Q: What does SevenNet-0 (machine-learned potential) give for Ba2 O6 Sn1 Zr1 in #123 (remark: without LO-TO splitting)?
A: The highest zone-center phonon is 669 cm-1.

Task: estimate the PBEsol result for ordered K0.5Na0.5MgAs in #99 (+3% biaxial (100) strain at constant perpendicular cell length) (remark: doubtful).
Answer: hole mass (harmonic mean over directions) 0.260 m_e

Task: estimate the PBE result for Sr2TaO2S2 in Imm2.
Answer: density of states within about 0.2 eV of the Fermi level 0.395 states/eV per atom

Task: estimate the SevenNet-0 (machine-learned potential) result for ordered PbHf0.5Ti0.5O3 in #160.
Answer: lowest optical phonon at the zone centre (negative if imaginary) -62.21 cm⁻¹

Task: estimate the PBEsol result for Al1 Zn1 in #227.
Answer: formation energy 0.15 eV/atom

Task: estimate the PBE result for Fe1 Ni4 Ru3 in #166.
Answer: density of states within about 0.2 eV of the Fermi level 1.453 states/eV per atom, spin polarisation near the Fermi level -14.78 % and largest spin moment on one atom 2.523 μB

Q: What does SevenNet-0 (machine-learned potential) give for Al1 O6 Sc2 Ti1 in #225 (remark: without LO-TO splitting)?
A: The highest zone-center phonon is 878 cm-1.

Task: estimate the B3LYP result for K4HfCO6 in Imm2.
Answer: calculated band gap 5.13 eV